Computed values

At the r2SCAN+rVV10 level, half-Heusler LuPtSb (F-43m) shows a density of 12.08 g/cm³, an E_compound − E_competing phases of -206 meV atom⁻¹ and a cohesive energy of 5.80 eV atom⁻¹.
At the r2SCAN level, intermetallic Ra2Pd2Au (Cmce) shows a density of 10.20 g/cm³, an E_compound − E_competing phases of 27 meV atom⁻¹, a cohesive energy of 3.47 eV atom⁻¹ and a density of states at the Fermi level of 0.56 per eV per atom.
At the r2SCAN+rVV10 level, 1T-HfS2 (P-3m1) shows a density of 6.00 g/cm³, an E_compound − E_competing phases of -87 meV atom⁻¹ and a cohesive energy of 6.09 eV atom⁻¹. In the lab, it shows a density of 6 g/cm³ (hexagonal).
At the optB86b-vdW level, dibarium nitride (Ba2N) (R-3m) shows a density of 4.74 g/cm³, an E_compound − E_competing phases of -17 meV atom⁻¹ and a density of states at the Fermi level of 0.77 per eV per atom.